DFT results

Within r²SCAN, a cobalt-on-tin substitution (CoSn) in stannite Cu2HgSnTe4 (1 in 4) (remark: doubtful: the moment doesn't fit the electron count, so bands are partly filled on this k-mesh) is found to have a net spin moment of the cell of 1.859 μB and a largest spin moment on one atom of 2.119 μB.
K2TiRuO6 in Fm-3m was studied in r2SCAN+rVV10, where its density of states within about 0.4 eV of the Fermi level equals 0.419 states/eV per atom.
The (11-20) face of YH2Cl in #191 (11.4 Å film) was studied in r²SCAN, where its surface energy equals 0.6 J/m².
Within LDA, a neutral antimony-site vacancy (VSb) (next to 1 Ga and 3 In) in In4GaAs3Sb2 in #8 (30-atom cell) (remark: doubtful: the moment doesn't fit the electron count, so bands are partly filled on this k-mesh) is found to have a net spin moment of the cell of 0.587 μB and a largest spin moment on one atom of 0.098 μB.
Co8Mn3AlGa4 in Pm-3m was studied in HSEsol, where its computed band gap equals 0.0 eV.
Within r²SCAN, the (100) face of Au3SnSb2 in #139 (8.0 Å film) is found to have a mean distance to the nearest neighbour of 2.755 Å, a distance between the film's outermost nuclei of 6.078 Å and a shortest distance between two atoms of 2.726 Å.
Within r²SCAN, a neutral indium-site vacancy (VIn) (site 1 of 4) in In5Al3N8 in #6 (32-atom cell, from the pure elements) is found to have a formation energy of 6.0 eV.
Y6AlTe2 in #189 was studied in PET-OMat-S (machine-learned potential), where its elastic constant C44 equals 41.68 GPa, its Poisson's ratio (Hill average) equals 0.291, its longitudinal speed of sound in a polycrystal equals 4.123 km/s, its transverse speed of sound in a polycrystal equals 2.239 km/s and its elastic Debye temperature equals 244.7 K.
Within SevenNet-l3i5+D3(BJ) (machine-learned potential), Gd substituting for Nb in ilmenite-type LiNbO3 in R-3 (1 in 8) is found to have a substitution energy of 2.4 eV.
A (001)-oriented slab of Y2C (about 8 Å thick) was studied in MS0, where its density of states within about 0.2 eV of the Fermi level equals 0.498 states/eV per atom.
Sc2Ag2SnS6 in C2/m was studied in r²SCAN, where its lattice constant a equals 6.443 Å, its lattice constant b equals 11.23 Å and its lattice constant c equals 6.668 Å.
Within rev-vdW-DF2, neutral scandium on the indium site (ScIn) (site 3 of 3) in Sc3In5 in #65 (32-atom cell) is found to have a density of states within about 0.4 eV of the Fermi level of 0.718 states/eV per atom.
Mg2Cd3S3Se2 in #160 was studied in GGA-PBEsol, where its bulk modulus equals 55 GPa.
Within optPBE-vdW, the (100) face of Y2Cr2CSi2 in #12 (8.5 Å film) is found to have a net magnetic moment of 0.6 μB per atom.
Within LDA, a scandium-on-tantalum substitution (ScTa) in L12 TaIr3 (1 in 8) is found to have a density of states within about 0.4 eV of the Fermi level of 0.494 states/eV per atom.
A neutral titanium-site vacancy (VTi) (site 1 of 3) in MgTi5Ni6 in #12 (24-atom cell) was studied in r²SCAN (remark: doubtful: the result may have an error that comes from the set-up or the analysis), where its mean outward shift of the defect site's first shell of neighbours equals 0.093 Å.
A silver-on-calcium substitution (AgCa) in RbCaH3 in #221 (1 in 8) was studied in HSE (remark: doubtful: it includes the strain energy of another functional's geometry), where its substitution energy equals 4.3 eV.
Measurements on bulk Ca3N2 (α, anti-bixbyite, Ia-3) find a band gap of 1.55 eV. The (10-11) face of Ca3N2 in #164 (14.8 Å film) was studied in HSE, where its computed band gap equals 1.6 eV.
Within HSE, the (0001) face of Ag4Cu in #166 (11.4 Å film) (remark: doubtful: it includes the strain energy of another functional's geometry) is found to have a surface energy of 0.8 J/m².
The (101) surface of Y5PtAu4 in P4/mmm (10.4 Å film) was studied in GGA-PBEsol, where its density of states within about 0.2 eV of the Fermi level equals 0.748 states/eV per atom.
A neutral antimony interstitial (Sb_i) in Ra2MgSb2 in #72 (30-atom cell) was studied in LDA (remark: doubtful: the moment doesn't fit the electron count, so bands are partly filled on this k-mesh), where its net spin moment of the cell equals 0.668 μB and its largest spin moment on one atom equals 0.103 μB.
Within PET-OMAD-S+D3(BJ) (machine-learned potential), the (110) face of BeZnTe2 in #122 (10.3 Å film) is found to have a surface energy of 0.7 J/m².
La2AsSb in #123 was studied in PET-OMat-S (machine-learned potential), where its shear modulus (Hill average) equals 30.50 GPa, its Young's modulus (Hill average) equals 77.17 GPa, its elastic constant C11 equals 93.83 GPa, its elastic constant C12 equals 53.26 GPa, its elastic constant C13 equals 17.06 GPa and its elastic constant C33 equals 130.9 GPa.
Within r²SCAN, a neutral Nb vacancy (site 1 of 3) in Nb7Rh in R-3m (32-atom cell) is found to have a mean outward shift of the defect site's first shell of neighbours of -0.056 Å and a largest shift of a host atom of 0.136 Å.